Calculated properties

## monoclinic CsKCr4As4 (space group C2/m, no. 12), under 3 GPa pressure
DFT (PBE) results
a-axis lattice constant: 16.42 Å
unit-cell parameter b: 3.764 Å
length of lattice vector c: 6.579 Å
mass density: 5.662 g/cm3
average distance from each atom to its closest neighbor: 2.591 Å
shortest bond length from As to its first coordination sphere: 2.410 Å

## hexagonal MgZnGeSb2 (space group P-6m2, no. 187), under 1 GPa pressure
DFT (PBEsol) results
D(E) averaged from about 0.2 eV below to about 0.2 eV above EF: 0.375 states/eV per atom

## HoFe3Si7 (space group R-3c)
DFT (PBE) results
atomic volume: 13.5 A^3/atom

## trigonal In2SeS (space group P-3m1, no. 164)
PBE+D3(BJ) results
directional harmonic mean hole mass ⟨1/mh*⟩⁻¹: 0.190 m_0